First-principles data

When Ag5TeO5 (space group C2/m) is calculated with r2SCAN, the Fermi-level DOS projected onto Ag 4d orbitals (per eV per Ag atom) is 0.032, the Fermi-level DOS projected onto Te 5s orbitals (per eV per Te atom) is 0.010, the Fermi-level DOS projected onto Te 5p orbitals (per eV per Te atom) is 0.005 and the Fermi-level DOS projected onto O 2p orbitals (per eV per O atom) is 0.038.

We ran r2SCAN on ZrNbGe (space group Pnma) and found that its Fermi-level DOS projected onto Zr 4d orbitals (per eV per Zr atom) is 0.61, its Fermi-level DOS projected onto Nb 4d orbitals (per eV per Nb atom) is 0.70, its Fermi-level DOS projected onto Ge 4s orbitals (per eV per Ge atom) is 0.009 and its Fermi-level DOS projected onto Ge 4p orbitals (per eV per Ge atom) is 0.13.

When NbNiGa (space group P-6m2) is calculated with r2SCAN, the Fermi-level DOS projected onto Nb 4d orbitals (per eV per Nb atom) is 0.74, the Fermi-level DOS projected onto Ni 3d orbitals (per eV per Ni atom) is 0.51, the Fermi-level DOS projected onto Ga 4s orbitals (per eV per Ga atom) is 0.020 and the Fermi-level DOS projected onto Ga 4p orbitals (per eV per Ga atom) is 0.18.

We ran r2SCAN on Al5GaPd6 (space group Immm) and found that its Fermi-level DOS projected onto Pd 4d orbitals (per eV per Pd atom) is 0.20, its Fermi-level DOS projected onto Ga 4s orbitals (per eV per Ga atom) is 0.072, its Fermi-level DOS projected onto Ga 4p orbitals (per eV per Ga atom) is 0.31 and its Fermi-level DOS projected onto Al 3p orbitals (per eV per Al atom) is 0.29.

We ran r2SCAN on RhCa3Ba (space group P1) and found that its Fermi-level DOS projected onto Ba 5d orbitals (per eV per Ba atom) is 0.89, its Fermi-level DOS projected onto Ca 3d orbitals (per eV per Ca atom) is 0.44 and its Fermi-level DOS projected onto Rh 4d orbitals (per eV per Rh atom) is 0.18.

We ran r2SCAN+rVV10 on HgIn2Bi (space group Fm-3m) and found that its Fermi-level DOS projected onto Hg 5d orbitals (per eV per Hg atom) is 0.008, its Fermi-level DOS projected onto In 5s orbitals (per eV per In atom) is 0.11, its Fermi-level DOS projected onto In 5p orbitals (per eV per In atom) is 0.27, its Fermi-level DOS projected onto Bi 6s orbitals (per eV per Bi atom) is 0.043 and its Fermi-level DOS projected onto Bi 6p orbitals (per eV per Bi atom) is 0.27.

When BaSr2Pt (space group Cc) is calculated with r2SCAN, the Fermi-level DOS projected onto Ba 5d orbitals (per eV per Ba atom) is 0.78, the Fermi-level DOS projected onto Sr 4d orbitals (per eV per Sr atom) is 0.60 and the Fermi-level DOS projected onto Pt 5d orbitals (per eV per Pt atom) is 0.057.

When AlNi5Te2 (space group I4/mmm) is calculated with r2SCAN+rVV10, the Fermi-level DOS projected onto Ni 3d orbitals (per eV per Ni atom) is 0.38, the Fermi-level DOS projected onto Al 3p orbitals (per eV per Al atom) is 0.098, the Fermi-level DOS projected onto Te 5s orbitals (per eV per Te atom) is 0.004 and the Fermi-level DOS projected onto Te 5p orbitals (per eV per Te atom) is 0.37.